Relaxed structures from a DFT study of these cases:
- an S vacancy with added Cl near the interface of amorphous Al2O3 on monolayer MoS2
- an S vacancy near the interface of amorphous Al2O3 on monolayer MoS2

They can include metastable forms and reference structures, such as a clean host or a free molecule. Learned potentials proposed many of the starting structures, and made any amorphous part.

A periodic cell (Al60ClH8Mo16O94S31, charge -3), relaxed in r2SCAN+rVV10:
210
Lattice="12.6898 0 0 0 10.9897 0 0 0 19.6064" pbc="T T T"
S 3.654 7.219 1.331
S 2.035 4.453 1.411
S 5.238 4.524 1.444
S 6.848 7.241 1.419
S 0.419 7.26 1.376
S 5.25 9.999 1.423
S 3.658 1.733 1.469
S 6.823 1.759 1.474
S 10.002 1.756 1.502
S 8.407 4.501 1.481
S 11.576 4.487 1.47
S 9.978 7.258 1.471
S 2.121 9.952 1.479
S 8.433 10.015 1.464
S 11.55 9.998 1.502
S 0.458 1.724 1.571
Mo 2.034 6.351 2.829
Mo 5.23 6.459 2.94
Mo 2.097 0.806 3.035
Mo 5.241 0.822 3.021
Mo 8.403 0.842 3.039
Mo 0.48 3.592 3.042
Mo 3.639 3.595 2.992
Mo 6.812 3.597 3.02
Mo 9.996 3.598 3.044
Mo 8.402 6.339 3.025
Mo 11.584 6.34 2.997
Mo 3.794 8.942 2.958
Mo 0.467 9.034 2.997
Mo 6.843 9.082 2.993
Mo 9.991 9.082 3.048
Mo 11.572 0.818 3.078
S 2.103 4.619 4.514
S 5.194 4.609 4.516
S 0.574 7.218 4.529
S 2.157 9.852 4.508
S 0.511 1.737 4.614
S 3.664 1.758 4.566
S 6.799 1.762 4.592
S 9.986 1.765 4.603
S 8.388 4.511 4.592
S 11.595 4.539 4.57
S 10.001 7.244 4.588
S 6.768 7.282 4.576
S 5.25 9.914 4.579
S 8.396 9.994 4.59
S 11.61 9.957 4.603
Cl 3.82 7.176 6.261
H 2.015 10.646 6.591
H 8.319 6.996 6.777
H 8.868 1.569 6.925
H 3.148 2.304 7.286
O 11.383 3.479 7.316
O 2.198 2.634 7.38
O 2.214 10.902 7.51
O 8.527 6.87 7.716
O 10.522 9.108 7.735
O 12.277 0.624 7.839
O 9.337 1.53 7.764
O 4.723 2.036 7.807
O 11.651 6.516 7.766
O 0.717 8.87 7.919
Al 11.095 1.971 8.04
O 6.7 4.539 8.047
O 3.929 4.762 8.064
O 1.085 5.326 8.101
Al 12.024 4.814 8.168
Al 10.228 7.491 8.206
Al 11.97 9.855 8.249
Al 1.262 1.327 8.258
Al 5.294 3.599 8.399
Al 2.306 4.113 8.394
Al 0.761 7.12 8.39
Al 3.988 6.5 8.453
Al 2.454 9.382 8.539
O 4.523 9.909 8.472
Al 7.137 6.074 8.625
O 5.692 7.166 8.617
Al 5.171 0.61 8.7
O 2.608 7.596 8.75
O 6.843 1.07 9.157
O 0.44 2.711 9.28
Al 8.586 1.419 9.411
Al 5.506 8.731 9.385
O 2.32 1.149 9.689
O 10.644 1.922 9.791
O 11.567 4.708 9.902
O 10.072 7.142 9.914
O 2.671 3.832 10.097
O 0.138 7.294 10.063
O 11.99 9.925 10.057
O 5.295 3.402 10.212
O 9.298 10.971 10.188
O 7.594 6.16 10.346
O 6.858 9.345 10.285
O 2.068 9.75 10.307
O 3.879 6.142 10.437
O 4.846 0.582 10.512
Al 1.686 2.516 10.624
O 8.015 2.557 10.671
Al 11.798 3.047 10.67
Al 11.491 6.287 10.748
Al 11.044 0.251 10.798
Al 6.207 1.923 10.87
O 4.602 8.628 10.891
Al 0.542 8.829 10.934
Al 3.11 0.183 10.954
Al 4.047 4.486 11.067
Al 8.193 10.062 11.143
Al 8.922 7.097 11.332
O 12.452 1.175 11.413
Al 3.424 7.494 11.511
O 0.554 3.301 11.836
Al 6.813 5.592 11.81
Al 5.595 9.96 11.755
O 9.162 8.787 11.861
O 7.039 0.172 12.033
O 2.545 1.681 12.121
Al 8.84 3.114 12.089
O 10.579 3.439 12.062
O 10.214 6.159 12.121
O 1.768 7.865 12.082
O 12.549 5.697 12.292
O 5.305 4.947 12.363
O 12.083 8.464 12.4
O 3.905 10.404 12.424
O 10.539 10.802 12.535
O 5.843 2.277 12.649
O 2.894 4.366 12.611
O 7.705 4.304 12.696
O 7.727 6.78 12.766
Al 0.682 1.611 12.87
Al 1.029 4.454 13.109
Al 10.957 4.875 13.099
Al 0.485 7.162 13.142
Al 10.537 9.096 13.059
O 8.789 1.803 13.237
O 4.022 7.132 13.223
O 6.201 9.02 13.185
Al 7.056 1.242 13.638
Al 3.192 2.713 13.631
O 1.348 0.042 13.693
Al 10.292 1.055 13.728
Al 6.039 3.804 13.748
Al 3.092 10.804 13.856
Al 3.471 5.582 13.954
O 11.974 1.556 14.11
O 1.462 2.86 14.149
Al 8.12 5.685 14.103
O 1.604 5.872 14.145
Al 4.897 8.36 14.139
O 12.192 4.344 14.344
O 9.641 4.741 14.323
O 9.459 8.612 14.491
O 3.709 1.265 14.635
O 4.283 3.887 14.553
O 12.138 7.147 14.696
O 6.848 2.598 14.848
O 6.567 5.236 14.806
Al 7.467 9.135 14.759
O 6.937 10.894 14.823
O 3.646 9.473 14.897
O 11.671 9.764 14.94
Al 0.246 10.943 15.058
O 9.757 0.445 15.245
Al 12.585 2.82 15.41
O 6.013 8.244 15.493
Al 0.046 5.633 15.692
O 3.766 6.014 15.693
O 8.467 6.525 15.729
Al 10.103 7.132 15.792
Al 12.543 8.371 16.01
Al 10.037 9.805 16.043
Al 9.884 4.339 16.064
O 1.179 9.583 16.063
O 0.517 1.264 16.245
O 10.794 2.817 16.273
Al 4.085 1.403 16.379
Al 4.264 4.418 16.432
O 10.994 5.669 16.409
O 8.249 9.607 16.431
O 0.659 4.107 16.53
Al 2.886 9.519 16.487
Al 6.973 2.736 16.615
Al 7.052 5.476 16.584
Al 7.064 0.002 16.67
Al 9.837 1.393 16.723
O 0.986 6.964 16.666
O 3.304 2.914 16.788
O 8.303 4.107 16.797
O 10.898 8.341 16.788
O 5.728 1.291 16.886
O 5.846 4.078 17.035
Al 2.704 6.641 16.991
O 3.011 0.171 17.171
O 8.143 1.429 17.169
Al 5.571 8.07 17.189
O 3.648 8.153 17.31
O 10.568 10.975 17.498
Al 1.971 3.737 17.622
Al 1.373 0.757 17.678
O 6.302 6.629 17.656
O 5.958 9.765 17.705
O 2.961 5.146 17.861
H 11.334 10.803 18.082
H 5.588 10.118 18.528
O 0.374 10.645 18.526
O 1.502 2.313 18.565
H 0.638 10.221 19.349
H 1.033 2.289 19.437

A periodic cell (Al60ClH8Mo16O94S31, charge -2, net moment 1 μB), relaxed in r2SCAN+rVV10:
210
Lattice="12.6898 0 0 0 10.9897 0 0 0 19.6064" pbc="T T T"
S 3.625 1.808 1.527
S 6.785 1.816 1.54
S 9.942 1.792 1.549
S 2.011 4.512 1.497
S 11.532 4.539 1.525
S 0.411 7.291 1.46
S 3.634 7.269 1.49
S 9.915 7.295 1.538
S 2.039 10.037 1.499
S 5.228 10.046 1.497
S 8.352 10.023 1.548
S 11.493 10.031 1.55
S 0.402 1.788 1.595
S 8.357 4.546 1.555
S 5.197 4.632 1.627
S 6.697 7.241 1.64
Mo 2.022 6.373 2.966
Mo 3.646 9.096 2.983
Mo 2.035 0.874 3.073
Mo 5.2 0.881 3.077
Mo 8.356 0.871 3.1
Mo 11.523 0.863 3.112
Mo 0.43 3.635 3.094
Mo 3.6 3.629 3.096
Mo 6.801 3.62 3.127
Mo 9.955 3.634 3.1
Mo 8.382 6.353 3.123
Mo 11.541 6.385 3.058
Mo 0.43 9.102 3.05
Mo 6.774 9.125 3.114
Mo 9.939 9.119 3.112
Mo 5.047 6.447 3.254
S 3.61 1.78 4.626
S 9.947 1.797 4.65
S 2.031 4.601 4.617
S 11.551 4.58 4.623
S 0.501 7.28 4.596
S 2.061 9.957 4.565
S 5.16 10.012 4.631
S 11.56 10.012 4.648
S 0.448 1.785 4.652
S 6.771 1.775 4.668
S 5.182 4.509 4.689
S 8.381 4.532 4.683
S 6.801 7.295 4.695
S 9.981 7.288 4.659
S 8.359 10.037 4.673
Cl 3.903 7.125 5.52
H 2.043 10.655 6.553
H 8.298 7.027 6.777
H 8.973 1.706 6.975
H 3.175 2.3 7.287
O 11.371 3.481 7.332
O 2.217 2.615 7.372
O 2.261 10.892 7.475
O 11.651 6.548 7.715
O 8.512 6.885 7.715
O 10.53 9.124 7.695
O 12.318 0.618 7.836
O 9.403 1.557 7.824
O 4.715 2.021 7.795
O 0.74 8.871 7.878
O 6.667 4.528 8.034
Al 11.172 1.978 8.106
O 3.879 4.764 8.094
Al 12.006 4.851 8.12
O 1.073 5.315 8.07
Al 1.305 1.296 8.236
Al 10.225 7.516 8.184
Al 11.988 9.848 8.219
Al 0.766 7.116 8.3
Al 5.265 3.584 8.393
Al 2.236 4.059 8.44
O 2.706 7.556 8.389
O 4.55 9.878 8.434
Al 2.499 9.358 8.462
Al 7.132 6.057 8.604
O 5.638 7.122 8.589
Al 5.166 0.59 8.683
Al 3.98 6.406 8.71
O 6.835 1.046 9.135
O 0.474 2.728 9.248
Al 8.56 1.38 9.402
Al 5.534 8.714 9.358
O 2.332 1.089 9.677
O 10.787 1.905 9.872
O 11.576 4.778 9.862
O 10.103 7.176 9.898
O 0.229 7.28 10.013
O 12.013 9.884 10.017
O 2.647 3.759 10.132
O 5.275 3.382 10.202
O 2.148 9.644 10.242
O 9.348 10.986 10.18
O 7.598 6.161 10.319
O 6.893 9.321 10.25
O 4.855 0.539 10.499
O 3.748 6.137 10.496
Al 1.643 2.406 10.645
O 8.022 2.542 10.645
Al 11.805 3.183 10.642
Al 11.532 6.349 10.743
Al 11.164 0.257 10.801
Al 3.126 0.129 10.942
Al 6.203 1.904 10.862
O 4.651 8.562 10.875
Al 0.572 8.821 10.903
Al 4.013 4.435 11.097
Al 8.227 10.064 11.11
Al 8.94 7.104 11.315
O 0.035 0.973 11.395
Al 3.431 7.532 11.597
Al 5.626 9.923 11.748
O 0.519 3.249 11.839
Al 6.836 5.575 11.791
O 9.174 8.793 11.853
O 7.053 0.152 12.008
O 10.582 3.472 12.027
O 2.593 1.649 12.135
Al 8.852 3.098 12.065
O 10.242 6.179 12.101
O 1.774 7.902 12.12
O 5.312 4.945 12.322
O 12.579 5.686 12.266
O 12.071 8.411 12.342
O 3.91 10.33 12.41
O 10.611 10.803 12.512
O 5.859 2.262 12.635
O 2.894 4.345 12.62
O 7.714 4.285 12.677
O 7.748 6.765 12.74
Al 0.737 1.544 12.898
Al 10.558 9.089 13.036
Al 1.031 4.42 13.101
Al 10.966 4.889 13.085
Al 0.49 7.15 13.139
O 8.818 1.783 13.21
O 6.216 8.997 13.187
O 4.036 7.119 13.26
Al 7.08 1.227 13.626
Al 3.216 2.689 13.635
Al 10.319 1.035 13.717
Al 6.058 3.795 13.734
O 1.403 0.013 13.754
Al 3.142 10.785 13.86
Al 3.465 5.563 13.975
O 11.999 1.539 14.092
O 1.482 2.835 14.145
Al 8.131 5.687 14.093
O 1.607 5.848 14.142
Al 4.928 8.347 14.167
O 12.202 4.33 14.322
O 9.652 4.746 14.304
O 4.304 3.88 14.543
O 9.481 8.61 14.477
O 3.758 1.248 14.633
O 12.155 7.136 14.684
O 6.872 2.587 14.831
O 6.579 5.23 14.789
Al 7.502 9.122 14.762
O 6.963 10.88 14.811
O 3.679 9.462 14.919
O 11.704 9.742 14.933
Al 0.28 10.914 15.091
O 9.777 0.424 15.227
Al 12.595 2.802 15.395
O 6.048 8.234 15.508
Al 0.066 5.616 15.676
O 3.771 5.992 15.707
O 8.476 6.527 15.714
Al 10.117 7.12 15.785
Al 9.901 4.327 16.042
Al 12.561 8.348 16.014
Al 10.061 9.791 16.037
O 1.192 9.565 16.111
O 10.808 2.804 16.245
O 0.526 1.257 16.255
Al 4.106 1.387 16.382
Al 4.284 4.401 16.432
O 11.01 5.656 16.39
O 8.274 9.598 16.429
O 0.671 4.089 16.513
Al 2.907 9.507 16.505
Al 6.997 2.726 16.599
Al 7.069 5.468 16.574
Al 9.856 1.379 16.703
O 1 6.942 16.662
Al 7.087 10.981 16.662
O 3.318 2.901 16.778
O 8.321 4.101 16.776
O 10.914 8.325 16.782
O 5.751 1.278 16.881
O 5.868 4.065 17.025
Al 2.717 6.625 17.008
O 3.023 0.165 17.184
O 8.164 1.421 17.153
Al 5.598 8.058 17.204
O 3.668 8.136 17.326
O 10.587 10.966 17.484
Al 1.981 3.723 17.604
Al 1.384 0.756 17.691
O 6.325 6.613 17.661
O 5.983 9.756 17.713
O 2.964 5.128 17.88
H 11.36 10.808 18.065
H 5.597 10.128 18.519
O 0.348 10.685 18.548
O 1.528 2.316 18.581
H 1.032 2.308 19.436
H 0.586 10.236 19.364

A periodic cell (Al60ClH8Mo16O94S31, charge -2, net moment 1 μB), relaxed in r2SCAN+rVV10:
210
Lattice="12.6898 0 0 0 10.9897 0 0 0 19.6064" pbc="T T T"
S 3.643 1.795 1.52
S 6.804 1.803 1.533
S 9.962 1.778 1.538
S 2.03 4.499 1.489
S 8.376 4.533 1.546
S 11.552 4.526 1.515
S 0.431 7.279 1.453
S 3.651 7.257 1.483
S 9.933 7.282 1.529
S 2.057 10.025 1.492
S 5.245 10.034 1.491
S 8.37 10.009 1.54
S 11.513 10.016 1.542
S 0.422 1.774 1.588
S 5.215 4.619 1.62
S 6.715 7.228 1.632
Mo 2.041 6.359 2.959
Mo 11.559 6.372 3.049
Mo 0.45 9.089 3.044
Mo 3.663 9.083 2.978
Mo 11.543 0.848 3.102
Mo 2.054 0.86 3.067
Mo 5.219 0.868 3.07
Mo 8.376 0.858 3.091
Mo 0.449 3.622 3.085
Mo 3.619 3.616 3.089
Mo 6.821 3.607 3.119
Mo 9.975 3.621 3.089
Mo 8.401 6.34 3.115
Mo 6.792 9.112 3.107
Mo 9.958 9.105 3.103
Mo 5.065 6.434 3.246
S 0.465 1.772 4.644
S 3.628 1.767 4.62
S 9.97 1.784 4.638
S 2.05 4.588 4.61
S 11.569 4.567 4.613
S 0.519 7.266 4.589
S 2.079 9.946 4.562
S 5.179 9.999 4.624
S 11.578 9.999 4.64
S 6.792 1.762 4.661
S 5.202 4.497 4.681
S 8.402 4.519 4.674
S 6.82 7.281 4.686
S 10 7.274 4.651
S 8.378 10.023 4.664
Cl 3.919 7.118 5.509
H 2.022 10.675 6.56
H 8.303 7.037 6.774
H 8.862 1.565 6.921
H 3.171 2.285 7.289
O 11.377 3.468 7.3
O 2.216 2.615 7.368
O 2.227 10.904 7.487
O 11.653 6.509 7.729
O 8.518 6.889 7.71
O 10.533 9.106 7.714
O 12.284 0.62 7.821
O 9.337 1.52 7.756
O 4.718 2.036 7.793
O 0.724 8.864 7.886
Al 11.093 1.959 8.022
O 6.687 4.539 8.024
O 3.912 4.791 8.052
Al 12.019 4.803 8.15
O 1.081 5.309 8.061
Al 1.265 1.317 8.243
Al 10.234 7.492 8.187
Al 11.981 9.852 8.229
Al 0.749 7.104 8.296
Al 5.287 3.597 8.382
Al 2.281 4.087 8.385
O 2.703 7.564 8.382
O 4.55 9.899 8.419
Al 2.476 9.363 8.46
Al 7.137 6.069 8.599
O 5.646 7.14 8.576
Al 5.18 0.604 8.676
Al 3.99 6.425 8.692
O 6.844 1.071 9.14
O 0.467 2.724 9.252
Al 5.523 8.73 9.344
Al 8.589 1.41 9.4
O 2.291 1.102 9.688
O 10.669 1.914 9.777
O 11.58 4.708 9.884
O 10.108 7.144 9.896
O 0.212 7.266 10.012
O 12.02 9.917 10.035
O 2.69 3.802 10.08
O 5.293 3.408 10.194
O 6.873 9.333 10.247
O 2.128 9.654 10.239
O 9.314 10.968 10.171
O 7.593 6.17 10.317
O 4.844 0.561 10.485
O 3.768 6.155 10.48
Al 1.691 2.489 10.617
O 8.021 2.552 10.653
Al 11.812 3.05 10.653
Al 11.53 6.29 10.732
Al 11.068 0.245 10.781
Al 3.117 0.143 10.926
Al 6.211 1.917 10.852
O 4.629 8.585 10.857
Al 0.556 8.805 10.899
Al 4.036 4.46 11.087
Al 8.203 10.055 11.118
Al 8.946 7.092 11.311
O 12.489 1.163 11.387
Al 3.425 7.542 11.583
Al 5.609 9.937 11.736
O 0.567 3.295 11.82
Al 6.839 5.584 11.792
O 9.17 8.782 11.839
O 7.038 0.159 12.005
O 10.59 3.426 12.044
O 2.564 1.662 12.108
Al 8.85 3.102 12.072
O 10.232 6.143 12.092
O 1.766 7.9 12.107
O 5.314 4.962 12.326
O 12.572 5.694 12.27
O 12.068 8.425 12.349
O 3.896 10.35 12.395
O 10.565 10.794 12.513
O 5.845 2.272 12.627
O 2.904 4.355 12.603
O 7.71 4.29 12.678
O 7.752 6.769 12.744
Al 0.696 1.598 12.86
Al 10.546 9.087 13.038
Al 1.036 4.444 13.098
Al 10.966 4.865 13.079
Al 0.481 7.158 13.136
O 8.796 1.784 13.212
O 4.031 7.131 13.246
O 6.206 9.004 13.169
Al 7.063 1.231 13.62
Al 3.204 2.698 13.622
O 1.36 0.029 13.682
Al 10.304 1.045 13.708
Al 6.051 3.8 13.731
Al 3.104 10.791 13.836
Al 3.471 5.572 13.963
O 11.986 1.548 14.092
O 1.474 2.85 14.134
Al 8.131 5.682 14.091
O 1.613 5.862 14.133
Al 4.918 8.36 14.153
O 12.202 4.338 14.323
O 9.65 4.735 14.303
O 4.296 3.883 14.536
O 9.467 8.609 14.473
O 3.726 1.249 14.617
O 12.149 7.143 14.682
O 6.856 2.59 14.827
O 6.575 5.233 14.787
Al 7.494 9.126 14.754
O 6.952 10.882 14.804
O 3.661 9.472 14.893
O 11.687 9.751 14.918
Al 0.258 10.935 15.049
O 9.77 0.436 15.224
Al 12.59 2.811 15.393
O 6.036 8.242 15.494
Al 0.054 5.626 15.679
O 3.772 6 15.696
O 8.474 6.522 15.714
Al 10.111 7.127 15.784
Al 9.893 4.332 16.044
Al 12.555 8.364 15.999
Al 10.052 9.802 16.03
O 1.187 9.58 16.066
O 0.527 1.26 16.234
O 10.804 2.811 16.251
Al 4.094 1.39 16.365
Al 4.276 4.406 16.424
O 11.003 5.663 16.391
O 8.265 9.603 16.422
O 0.664 4.098 16.512
Al 2.896 9.512 16.482
Al 6.985 2.729 16.595
Al 7.062 5.47 16.571
Al 9.847 1.387 16.702
O 0.996 6.956 16.655
Al 7.077 10.985 16.654
O 3.311 2.905 16.768
O 8.312 4.101 16.775
O 10.91 8.337 16.774
O 5.738 1.281 16.868
O 5.859 4.069 17.022
Al 2.712 6.63 16.994
O 8.153 1.424 17.149
O 3.018 0.166 17.169
Al 5.589 8.064 17.191
O 3.659 8.146 17.308
O 10.577 10.973 17.481
Al 1.977 3.726 17.598
Al 1.378 0.754 17.671
O 6.317 6.621 17.651
O 5.975 9.76 17.703
O 2.959 5.133 17.866
H 11.351 10.809 18.058
H 5.583 10.134 18.506
O 0.354 10.668 18.525
O 1.519 2.312 18.566
H 1.032 2.299 19.426
H 0.591 10.237 19.351

A periodic cell (Al60ClH8Mo16O94S31, charge -1), relaxed in r2SCAN+rVV10:
210
Lattice="12.6898 0 0 0 10.9897 0 0 0 19.6064" pbc="T T T"
S 6.829 1.747 1.521
S 9.986 1.734 1.543
S 3.647 1.753 1.521
S 11.576 4.482 1.549
S 2.039 9.985 1.481
S 5.285 10.008 1.453
S 8.408 9.96 1.532
S 0.432 1.744 1.597
S 2.045 4.501 1.602
S 5.226 4.51 1.588
S 8.395 4.484 1.554
S 0.507 7.191 1.565
S 3.651 7.182 1.577
S 6.774 7.186 1.588
S 9.971 7.217 1.563
S 11.541 9.954 1.556
Mo 3.686 9.097 2.915
Mo 2.059 0.812 3.066
Mo 5.242 0.815 3.059
Mo 8.396 0.806 3.086
Mo 11.558 0.795 3.11
Mo 3.642 3.548 3.12
Mo 6.825 3.545 3.113
Mo 0.453 3.56 3.137
Mo 9.986 3.569 3.107
Mo 8.39 6.294 3.126
Mo 11.578 6.305 3.107
Mo 0.471 9.048 3.077
Mo 6.807 9.069 3.077
Mo 9.979 9.056 3.115
Mo 2.088 6.303 3.181
Mo 5.183 6.301 3.194
S 3.65 1.688 4.626
S 9.975 1.726 4.646
S 2.124 9.907 4.552
S 5.19 9.939 4.602
S 0.472 1.694 4.664
S 6.81 1.699 4.655
S 2.042 4.434 4.688
S 5.242 4.418 4.686
S 8.401 4.462 4.681
S 11.562 4.499 4.659
S 0.462 7.241 4.672
S 9.988 7.225 4.664
S 6.815 7.251 4.685
S 8.383 9.972 4.655
S 11.588 9.956 4.66
Cl 3.63 6.894 5.105
H 2.036 10.658 6.534
H 8.291 7.025 6.762
H 9.001 1.832 7.001
H 3.191 2.317 7.292
O 11.356 3.501 7.325
O 2.223 2.626 7.351
O 2.267 10.901 7.449
O 11.636 6.574 7.684
O 8.497 6.899 7.702
O 10.527 9.143 7.654
O 12.324 0.635 7.819
O 9.418 1.601 7.837
O 4.701 2.031 7.772
O 0.737 8.888 7.85
O 6.636 4.547 8.01
O 1.057 5.332 8.045
Al 11.199 2.005 8.129
O 3.845 4.778 8.099
Al 11.988 4.881 8.1
Al 1.315 1.304 8.211
Al 10.212 7.544 8.168
Al 11.982 9.865 8.198
Al 0.755 7.135 8.277
O 2.713 7.565 8.31
Al 5.238 3.597 8.387
Al 2.501 9.368 8.445
O 4.536 9.88 8.421
Al 2.191 4.053 8.453
Al 7.112 6.069 8.591
O 5.605 7.128 8.571
Al 5.144 0.599 8.672
Al 3.947 6.408 8.745
O 6.813 1.059 9.113
O 0.48 2.757 9.209
Al 8.531 1.389 9.382
Al 5.519 8.72 9.357
O 2.338 1.096 9.654
O 11.56 4.823 9.838
O 10.834 1.922 9.896
O 10.094 7.216 9.88
O 0.231 7.303 9.99
O 12.006 9.896 9.99
O 2.619 3.761 10.143
O 9.347 0.025 10.156
O 5.246 3.383 10.187
O 6.884 9.334 10.234
O 2.151 9.644 10.221
O 7.591 6.188 10.297
O 4.846 0.536 10.489
O 3.699 6.156 10.51
Al 1.611 2.387 10.635
O 8.008 2.562 10.62
Al 11.781 3.253 10.638
Al 11.521 6.394 10.731
Al 11.192 0.279 10.79
Al 6.19 1.915 10.846
Al 3.114 0.136 10.935
O 4.645 8.561 10.88
Al 0.566 8.843 10.887
Al 3.987 4.446 11.096
Al 8.224 10.089 11.084
Al 8.929 7.141 11.301
O 0.115 0.932 11.372
Al 3.415 7.551 11.622
Al 5.62 9.942 11.737
O 0.488 3.247 11.823
Al 6.83 5.604 11.769
O 9.166 8.826 11.84
O 7.047 0.171 11.986
Al 8.836 3.117 12.042
O 10.556 3.517 12.005
O 2.6 1.668 12.125
O 10.229 6.215 12.083
O 1.756 7.928 12.125
O 12.562 5.703 12.237
O 5.31 4.963 12.281
O 12.048 8.423 12.307
O 3.899 10.342 12.411
O 10.623 10.834 12.487
O 5.859 2.275 12.614
O 2.868 4.382 12.626
O 7.703 4.309 12.662
O 7.734 6.791 12.724
Al 0.735 1.546 12.893
Al 10.552 9.121 13.026
Al 0.998 4.433 13.08
Al 10.942 4.926 13.071
Al 0.455 7.17 13.122
O 8.812 1.803 13.187
O 6.204 9.017 13.175
O 4.007 7.131 13.304
Al 7.076 1.243 13.609
Al 3.201 2.704 13.606
Al 10.312 1.055 13.698
Al 6.077 3.814 13.681
O 1.403 0.035 13.762
Al 3.14 10.819 13.864
Al 3.385 5.594 14.003
O 11.992 1.557 14.069
O 1.471 2.856 14.124
Al 8.111 5.723 14.086
O 1.553 5.879 14.131
Al 4.912 8.391 14.161
O 12.178 4.346 14.294
O 9.636 4.787 14.293
O 4.329 3.885 14.479
O 9.456 8.648 14.457
O 3.737 1.29 14.645
O 12.088 7.15 14.656
O 6.874 2.615 14.809
O 6.557 5.251 14.787
Al 7.492 9.138 14.75
O 6.945 10.9 14.794
O 3.669 9.498 14.926
O 11.696 9.754 14.892
Al 0.264 10.934 15.085
O 9.767 0.437 15.204
Al 12.589 2.826 15.374
O 6.03 8.242 15.493
Al 0.054 5.639 15.655
O 8.468 6.565 15.699
Al 10.13 7.128 15.746
O 3.649 5.883 15.792
Al 9.909 4.342 16.022
Al 12.541 8.372 15.987
Al 10.034 9.802 16.017
O 1.163 9.604 16.127
O 0.506 1.285 16.24
O 10.803 2.815 16.22
Al 4.404 4.34 16.256
Al 4.082 1.431 16.399
O 11.006 5.668 16.385
O 8.249 9.621 16.42
O 0.674 4.111 16.469
Al 2.882 9.528 16.505
Al 7.067 0.016 16.641
Al 7.02 2.749 16.578
Al 7.094 5.506 16.576
O 0.963 6.992 16.613
Al 9.853 1.392 16.68
O 3.347 3.003 16.799
O 8.336 4.128 16.765
O 10.895 8.347 16.757
O 5.738 1.316 16.867
O 5.905 4.087 17.03
O 8.161 1.437 17.135
Al 2.643 6.621 17.099
O 3.002 0.202 17.188
Al 5.574 8.075 17.187
O 3.642 8.141 17.311
O 10.577 10.979 17.463
Al 1.97 3.817 17.61
Al 1.36 0.801 17.68
O 6.326 6.643 17.658
O 5.947 9.783 17.682
H 11.348 10.825 18.047
O 2.663 5.275 18.165
H 5.54 10.172 18.468
O 1.529 2.367 18.556
O 0.323 10.763 18.576
H 0.595 10.252 19.342
H 1.032 2.364 19.403
